Computed values

r2SCAN meta-GGA run on monoclinic LiAl2NbN4(10-2) surface (space group P21) (remark: may be polar) finished: specific surface energy = 1.86 J/m²
r2SCAN meta-GGA run on half-Heusler ZrRhSb finished: crystallographic density Dx = 8.41 g/cm3, energy above the convex hull of competing phases = -315 meV atom⁻¹, cohesive energy Ec = 5.70 eV/atom
HSE06 hybrid DFT run on tetragonal PbGd2S4 (space group I-42d) finished: V/N = 22.3 Å³ per atom
r2SCAN meta-GGA run on cubic gadolinium titanate(331) surface (space group Fd-3m) finished: specific surface energy = 1.25 J/m²
r2SCAN+D4 run on monoclinic Nb2S3I4 (space group C2) finished: E_f = -0.66 eV/atom
rev-vdW-DF2 run on orthorhombic Rb2PdTeS (space group Imm2) finished: magnetic moment = 0.00 μB/atom
full matrix elements in PBEsol, on HSE06's bands run on CuAu-ordered CuAlSe2 (space group P-4m2), carriers: electrons finished: electron mobility μe (full matrix elements) = 1100 cm²/(V s)
r2SCAN, averaged at 300 K, over all directions run on BaCa2MgCd5AsP5 (space group Cm) finished: ⟨mh*⟩ = 0.49 m_0